Calculated properties

Compound, Space group, Case, Theory, Result
orthorhombic K2AgVSe4, "Fddd, #70", "chlorine substituting for selenium (Cl_Se), 1 out of 16", HISS, computed maximum gap around the Fermi energy 2.288 eV; computed energy of the lowest unoccupied state relative to the highest occupied state 2.288 eV; total magnetization of the cell 1 μB; largest local magnetic moment (spin contribution) 1.113 μB
triclinic ordered In0.5Ga0.5S0.125Se0.875, "P1, #1", -, optB88-vdW, computed maximum gap around the Fermi energy 0.492 eV; computed energy of the lowest unoccupied state relative to the highest occupied state 0.492 eV